Calculations on Cd at the Ti position (CdTi) in alpha-AuTi (1/16 substitution) with WC yield a DOS near EF (about ±0.4 eV) of 0.711 states/eV per atom.
Calculations on AlMoNbTi (space group P4mm, no. 99) with HSE06 yield a DOS near EF (about ±0.4 eV) of 0.373 states/eV per atom.
With vdW-DF-cx, we obtain for Hf6N7Ti (space group R-3m, no. 166) a DOS near EF (about ±0.4 eV) of 0.319 states/eV per atom.
With PBEsol, we obtain for Bi at the Sb position (BiSb) in LaMg8Sb6 (space group R-3, no. 148) (1/12 substitution) a DOS near EF (about ±0.4 eV) of 0.218 states/eV per atom.
Calculations on Hf2N4ScZr (space group P2/m, no. 10) with MS0 yield a DOS near EF (about ±0.4 eV) of 0.276 states/eV per atom.
With r2SCAN, we obtain for Ca2PtSi (space group R3m) a DOS near EF (about ±0.4 eV) of 0.616 states/eV per atom.
Calculations on Ag4Ta (space group I4/m, no. 87) with PBEsol yield a DOS near EF (about ±0.4 eV) of 0.695 states/eV per atom, a GH of 39.47 GPa, a modulus of elasticity (Hill average) of 108.8 GPa, a C11 of 187.7 GPa, a C12 of 124.0 GPa and a C13 of 135.4 GPa.
Calculations on Ga at the Ge position (GaGe) in Al3Ge2RuZr3 (space group P31m, no. 157) (1/6 substitution) with HSE06 yield a DOS near EF (about ±0.4 eV) of 0.383 states/eV per atom.
With HSE06, we obtain for Pt substituting for Ge in orthorhombic Cu2GeSe3 (space group Imm2) (1 in 5) a DOS near EF (about ±0.4 eV) of 0.147 states/eV per atom.
With vdW-DF2, we obtain for Co substituting for Si in MnFe2Si (space group Fm-3m) (1 in 8) a DOS near EF (about ±0.4 eV) of 0.960 states/eV per atom, a spin polarization ratio near the Fermi energy of 58.40 %, a total spin magnetic moment of the cell of 25.76 μB and a largest local magnetic moment (spin contribution) of 2.152 μB.
With HSE06, we obtain for Zn substituting for Cu in TaCuAl6 (space group P4/mmm) (1 in 4) a DOS near EF (about ±0.4 eV) of 0.418 states/eV per atom.
With r²SCAN+SOC, we obtain for TaW7 (space group P-4m2, no. 115) a DOS near EF (about ±0.4 eV) of 0.459 states/eV per atom.
With PBEsol, we obtain for MoW3Cr9 (space group R3m) a DOS near EF (about ±0.4 eV) of 1.134 states/eV per atom and a W4Cr9–Mo4Cr9 mixing energy (R-3m endmembers as reference) of -1.569 meV per atom.
Calculations on Zr2S3 (space group P-31c) with MS0 yield a DOS near EF (about ±0.4 eV) of 0.403 states/eV per atom.
With GFN1-xTB (tight binding), we obtain for Nb6Se8Sn (space group P-3, no. 147) (remark: doubtful: the average over energy may be far from the value at the Fermi level itself, and can even change the other way) a DOS near EF (about ±0.4 eV) of 0.904 states/eV per atom.
Calculations on Pb substituting for Hg in TaHg3 (space group Pm-3m) (16.7% Pb) with rSCAN yield a DOS near EF (about ±0.4 eV) of 0.459 states/eV per atom.
With TASK, we obtain for Ga3Pt2Y2 (space group P-1, no. 2) a DOS near EF (about ±0.4 eV) of 0.478 states/eV per atom.
Calculations on CuHfInNi (space group P-3m1, no. 164) with HSE06 yield a DOS near EF (about ±0.4 eV) of 0.394 states/eV per atom.
Calculations on Y substituting for Zr (next to 12 Cr, 3 Ta and 1 Zr) in Zr3TaCr8 (space group Cm) (1 in 9) with MS-B86bl yield a DOS near EF (about ±0.4 eV) of 0.763 states/eV per atom.
With HSE06, we obtain for Rh substituting for Pt in L12 TiPt3 (space group Pm-3m) (1 in 24) a DOS near EF (about ±0.4 eV) of 0.253 states/eV per atom.
Calculations on a neutral interstitial N atom (N_i) in Al8CaSr3 (space group P3m1, no. 156) (supercell of 36 atoms) with LDA yield a DOS near EF (about ±0.4 eV) of 0.486 states/eV per atom.
With PBEsol, we obtain for Ir at the Si position (IrSi) in CrB-type scandium monosilicide (1/14 substitution) a DOS near EF (about ±0.4 eV) of 0.587 states/eV per atom.
Calculations on Se5SrY4 (space group R-3m, no. 166) with r²SCAN+SOC yield a DOS near EF (about ±0.4 eV) of 0.397 states/eV per atom.
With PBEsol, we obtain for Na at the Sr position (NaSr) in AgLa2Sr (space group P4mm, no. 99) (1/8 substitution) a DOS near EF (about ±0.4 eV) of 1.147 states/eV per atom.
Calculations on neutral Ta on the Mo site (TaMo) in a sheet of MoSe4Ta (supercell of 36 atoms) with HSE06 yield a DOS near EF (about ±0.4 eV) of 0.291 states/eV per atom.
Calculations on S substituting for C (next to 6 Zr) in Al4Zr2C5 (space group C2/m) (1 in 15) with HSE06 yield a DOS near EF (about ±0.4 eV) of 0.091 states/eV per atom.
Calculations on Cl at the S position (ClS) in AlCu3S4 (space group I-42m, no. 121) (1/16 substitution) with r²SCAN+D3(BJ)+SOC yield a DOS near EF (about ±0.4 eV) of 0.593 states/eV per atom.
With HSE06, we obtain for a neutral native Sn interstitial (Sn_i) in CaNSnY2 (space group P4/mmm, no. 123) (supercell of 30 atoms) a DOS near EF (about ±0.4 eV) of 0.270 states/eV per atom.
With rVV10, we obtain for NbW3S8 (space group Pm) a DOS near EF (about ±0.4 eV) of 0.290 states/eV per atom.
Calculations on Cu substituting for Mg in MgFe2 (space group Fd-3m) (1 in 8) with PBEsol yield a DOS near EF (about ±0.4 eV) of 0.972 states/eV per atom, a spin polarization ratio near the Fermi energy of -18.72 %, a total spin magnetic moment of the cell of 26.01 μB and a largest local magnetic moment (spin contribution) of 1.717 μB.
With r²SCAN+SOC, we obtain for Sr at the Ca position (SrCa) (4-fold site) in Ca5Ga3 (space group Fmmm, no. 69) (1/20 substitution) a DOS near EF (about ±0.4 eV) of 0.727 states/eV per atom.
Calculations on a neutral Nb vacancy defect (VNb) (next to 6 Se) in MoNbSSe3 (space group Pmm2, no. 25) (supercell of 24 atoms) with r²SCAN+D3(BJ) (remark: doubtful: the cell, or its vacuum, may be too small for this result) yield a DOS near EF (about ±0.4 eV) of 0.376 states/eV per atom.